DFT results

Crystal, Space group, System, Method, Remark, Change in total supercell magnetisation on introducing a vacancy [μ_B]
In3 Pt2 Tb3, P-62m, neutral In monovacancy (V_In), r2SCAN meta-GGA, 4f moments left out, 0.00